DFT results

hybrid DFT (HSE06) predicts that CaFeO(AsO4) (P212121, no. 19) has a maximum local magnetic moment of 3.86 μ_B, a magnetization of 0.00 T and a FM stabilisation energy against the most favourable competing order of -77 meV per magnetic atom. r²SCANh gives the sodium copper gallium oxide NaCu7Ga8O16 (C2/m, no. 12) a calculated bandgap energy of 2.22 eV. r²SCAN+rVV10 gives the AgAsSe3F6(010) surface (C2/m, no. 12) a surface energy σ of 0.20 J/m^2. the Bethe-Salpeter equation (on r²SCAN's bands) gives petedunnite (CaZnSi2O6) (C2/c) (gap: G0W0) a Bethe-Salpeter binding energy Eb of the first singlet exciton of 0.680 eV, an energy offset ΔE of the lowest optically bright exciton from the lowest singlet state of 294 meV, an E(first non-dark singlet) − E(S1) of 294 meV, a total oscillator strength of the lowest bright exciton of 0.73 per nm³ and a lowest bright exciton oscillator strength for optimally polarised light of 2.2 per nm³.